- Zn4BeSe3Te2 (space group Imm2): PBEsol polycrystalline shear wave velocity 2.321 km/s, ΘD (elastic) 269.9 K
- In4Sc3Lu (space group I4/mmm): PET-MAD-S 1.6 (machine-learned potential) polycrystalline shear wave velocity 2.252 km/s, ΘD (elastic) 261.7 K
- CuRu2W (space group Pmmm): PBEsol polycrystalline shear wave velocity 2.810 km/s, ΘD (elastic) 393.8 K
- Al4P3N (space group Pm-3m): LDA polycrystalline shear wave velocity 4.913 km/s, ΘD (elastic) 674.1 K
- Sn3Si5 (space group I-42m): HSE06 polycrystalline shear wave velocity 3.423 km/s, ΘD (elastic) 385.4 K
- Hg4Cd2TeS3Se2 (space group P1): PET-OMAD-S (machine-learned potential) polycrystalline shear wave velocity 1.417 km/s, ΘD (elastic) 157.4 K
- NbTaAs2P2 (space group P-1): PBEsol polycrystalline shear wave velocity 3.591 km/s, ΘD (elastic) 462.8 K
- Al4Ag3CuTa4 (space group P2/m): MACE-MPA-0 (machine-learned potential) polycrystalline shear wave velocity 2.753 km/s, ΘD (elastic) 363.4 K
- LaY3GePTe2 (space group Pm): PET-OMat-S (machine-learned potential) polycrystalline shear wave velocity 2.565 km/s, ΘD (elastic) 279.3 K
- Ca3Al2GaSi2NbO14 (space group C2): PBEsol polycrystalline shear wave velocity 3.347 km/s, ΘD (elastic) 489.1 K
- WMnCoGa (space group I4/mmm): HSE06 polycrystalline shear wave velocity 2.737 km/s, ΘD (elastic) 395.2 K
- Al2PAs (space group R3m): PBEsol polycrystalline shear wave velocity 3.731 km/s, ΘD (elastic) 443.7 K